First-principles data

HfO2 (Pca21), La on Hf's site, net spin 3 μB at charge +2 and 2 μB at charge +1 | DD-r2SCAN + one-dimensional multiphonon theory with HSE06 coupling (remark: the same atoms are lower as another defect; the spin is unsure; from an extrapolated curve; such values missed their lab check badly, and real capture can be far faster) | hole capture cross section by direct multiphonon emission at 300 K for the defect in charge state +1 1.2e-16 cm²